First-principles data

| Formula | Space group | Functional | Plasma frequency [eV] | Root mean square (RMS) electron velocity on the Fermi surface [×10⁵ m/s] | ρλ [×10⁻¹⁶ Ω m²] | Smallest intraband plasma frequency [eV] | Maximum plasma energy ħω_p [eV] | ρλ along the most favorable axis [×10⁻¹⁶ Ω m²] |
|---|---|---|---|---|---|---|---|---|
| Ag3CrBr2F6 | P-1, #2 | r²SCAN+U | 1.02 | 1.62 | 81.7 | 0.70 | 1.30 | 53.2 |
| Yb2Au3Sn2 | R-3m, #166 | r²SCAN | 2.70 | 3.53 | 25.5 | 1.96 | 3.00 | 20.7 |
| FeRh4CuIn2 | P4/mmm | r²SCAN | 4.44 | 6.03 | 17.3 | 4.40 | 4.46 | 17.1 |
| ThPtAs | P3m1, #156 | r²SCAN | 3.53 | 4.09 | 17.6 | 2.90 | 4.55 | 10.8 |
| La2RhGa2 | C2/m, #12 | r²SCAN | 2.39 | 2.50 | 23.2 | 2.01 | 2.82 | 18.2 |
| Zr3Cu4Si4 | Immm, #71 | r²SCAN | 3.68 | 5.13 | 19.5 | 3.47 | 3.82 | 18.8 |
| IrCu4Zn3 | Immm | r²SCAN | 5.67 | 7.46 | 12.1 | 5.28 | 5.91 | 11.1 |
| Ca3NpPu2N6 | C2/m, #12 | r²SCAN | 0.31 | 0.97 | 532 | 0.22 | 0.43 | 289 |
| Pt2AgAu | C2/m, #12 | r²SCAN | 6.99 | 8.34 | 8.94 | 6.14 | 7.68 | 7.40 |
| CuSe | P63mc, #186 | r²SCAN | 4.96 | 5.10 | 10.4 | 4.76 | 5.05 | 9.83 |
| Ti2CoB2 | Cmmm, #65 | r²SCAN | 3.75 | 3.70 | 13.9 | 2.71 | 4.39 | 10.7 |
| SrRhBi | P21/m, #11 | r²SCAN+rVV10 | 1.85 | 3.04 | 47.8 | 0.64 | 3.04 | 18.8 |